According to MACE-MPA-0 (machine-learned potential), Co2 Ni1 Si6 [I4/mmm, No. 139] (-1% uniaxial strain along [100]) (remark: without LO-TO splitting) has a highest-frequency Γ mode without LO–TO splitting of 367 cm-1.

According to PET-OMat-S (machine-learned potential), ThPt2Ge2 [I4/mmm] (remark: without LO-TO splitting) has a highest-frequency Γ mode without LO–TO splitting of 249 cm-1.

According to DFT-PBE, Ba1 I1 N1 Sr1 [R3m, No. 160] (remark: without LO-TO splitting) has a highest-frequency Γ mode without LO–TO splitting of 332 cm-1.

At the MACE-MPA-0 (machine-learned potential) level, Be1 S2 Zn1 [P-6m2, No. 187] (remark: without LO-TO splitting) shows a highest-frequency Γ mode without LO–TO splitting of 432 cm-1.

According to PET-OMAD-S (machine-learned potential), Ag1 Hg1 P1 S3 [Cc, No. 9] (remark: without LO-TO splitting) has a highest-frequency Γ mode without LO–TO splitting of 440 cm-1.

At the PET-MAD-S 1.6 (machine-learned potential) level, Pb2 S1 Se1 [R-3m, No. 166] (+0.75% biaxial strain in the (0001) plane) (remark: without LO-TO splitting) shows a highest-frequency Γ mode without LO–TO splitting of 187 cm-1.

According to MACE-MPA-0 (machine-learned potential), Ge1 Nb1 O8 Si1 Y1 [I-4m2, No. 119] (remark: without LO-TO splitting) has a highest-frequency Γ mode without LO–TO splitting of 981 cm-1.

At the GFN1-xTB (tight binding) level, CuPt-ordered Ga2PAs (+3% uniaxial strain along [0001]) (remark: without LO-TO splitting) shows a highest-frequency Γ mode without LO–TO splitting of 287 cm-1.